alpha-gallium nitride, Rh(i), charge +1, spin 1, about C3v symmetry, nucleus: Ga with 4 N at 1.84 to 2.13 Å and 1 Rh at 2.30 Å, 2.3 Å from the atom with the most spin, mean of 3 alike by r²SCAN on HSE06 geometries => CQ(⁶⁹Ga) -60.1 MHz, Voronoi atomic spin population ρ -0.006 electrons
beta-gallium oxide (C2/m), Rh(Ga), charge +2, spin 1, on the Ga site with 6 O at a mean 2.00 Å, about Cs symmetry, nucleus: Ga with 4 O at 1.81 to 1.91 Å, 3.38 Å from the atom with the most spin, mean of 2 alike by DD-PBE0 on HSE06 geometries => CQ(⁶⁹Ga) 31.0 MHz, Voronoi atomic spin population ρ 0.001 electrons
corundum (alumina), Ga(Al)-Zr(Al) pair, charge 0, spin 1/2, about C1 symmetry, nucleus: Ga with 6 O at 1.89 to 2.08 Å, part of the defect, 2.85 Å from the atom with the most spin by r²SCAN on HSE06 geometries (remark: this charge is never the stable one) => CQ(⁶⁹Ga) 12.9 MHz, Voronoi atomic spin population ρ 0.002 electrons
alpha-quartz SiO2 (P3221), Ga on Si's site next to Ga on Si's site, charge -1, spin 1/2, about C1 symmetry, nucleus: Ga with 4 O at 1.77 to 1.92 Å, part of the defect, 1.92 Å from the atom with the most spin by DD-PBE0 on HSE06 geometries => CQ(⁶⁹Ga) 42.3 MHz, Voronoi atomic spin population ρ -0.005 electrons
4H-silicon carbide (P63mc), Ga(Si)-Mg(Si) pair, 4H polytype, charge -1, spin 1, on the hexagonal site of Si and the quasi-cubic site of Si, about C1 symmetry, nucleus: Ga with 4 C at 1.98 to 1.99 Å, part of the defect, 1.98 Å from the atom with the most spin by r²SCAN on HSE06 geometries (remark: the ground state is unsure) => CQ(⁶⁹Ga) 7.28 MHz, Voronoi atomic spin population ρ 0.003 electrons
wurtzite aluminum nitride, Ga(Al)-S(N) pair, charge 0, spin 1/2, about Cs symmetry, nucleus: Ga with 3 N at 1.96 to 1.97 Å, 1 S at 2.36 Å and 1 Al at 2.63 Å, part of the defect and with the most spin by PBEsol on HSE06 geometries => CQ(⁶⁹Ga) 17.2 MHz, Voronoi atomic spin population ρ 0.242 electrons
ordered Hf0.5Zr0.5O2 (Pc), Ga(Hf)-Y(Zr) pair, polar orthorhombic phase, Hf and Zr in alternate (001) planes, charge -1, spin 1/2, about C1 symmetry, nucleus: Ga with 6 O at 1.98 to 2.06 Å, part of the defect, 2.0 Å from the atom with the most spin by r²SCAN on HSE06 geometries (remark: this charge is never the stable one) => CQ(⁶⁹Ga) 11.7 MHz, Voronoi atomic spin population ρ -0.009 electrons